First-principles data

Crystal & System & Functional & Remark & Log10 of the uptake rate on W(110) over that on Si3N4 (150 °C) & Log10 of the uptake rate on W(110) over that on Si3N4 (250 °C) & Log10 of the uptake rate on W(110) over that on Si3N4 (350 °C) \\
\hline
pristine W(110) compared with an amorphous Si3N4 surface carrying 4.3 NH2 and 4.3 NH groups per nm² & initial uptake of bis(cyclopentadienyl)dihydridomolybdenum after the inhibitor acetylacetone (enol) (100 Pa; a layer with a one-molecule gap in each cell wherever it stays), precursor partial pressure 10 Pa & transition-state theory on r²SCAN+rVV10 (no better than guessing on published processes) & this method missed its lab check on sticking probabilities; first steps on ideal surfaces, not a film's selectivity; one patch of a glass that a learned potential made; the slab has a lower form; this approach missed its lab check on selectivity; uptake on W(110) may be too high & 21.8 & 18.7 & 16.6 \\